Computed values

formula & case & functional & remark & most stable defect charge state with the Fermi energy at the amorphous InGa3Zn2O8 valence-band edge [e] & thermodynamically stable charge state for EF at the a-InGa3Zn2O8 CBM [e] \\
\hline
extra F atom at an interstitial site near the amorphous HfO2/amorphous InGa3Zn2O8 interface & 5.4 Å into the amorphous InGa3Zn2O8 from interface 1, bonded to 1 Ga at charge +1, bonded to 2 Zn at charge -1 & r2SCAN & one site in one model; shallow levels aren't counted; includes a wider rearrangement of the stack; the defect moves or rebonds away from this site & 1 & -1 \\